DFT results

monoclinic Lu3ScC2Cl4 in Pm, #6 by SevenNet-l3i5+D3(BJ) (machine-learned potential) -> arithmetic mean of the Voigt and Reuss shear moduli 21.09 GPa, VRH Young's modulus 53.61 GPa, ω_max(Γ) of the simulation cell 562.4 cm⁻¹, energy of mixing ΔE_mix (reference states: Lu2CCl2 and Sc2CCl2, both in space group R-3m) 0.008 meV atom⁻¹, Poisson's ratio from the Hill-averaged bulk and shear moduli 0.271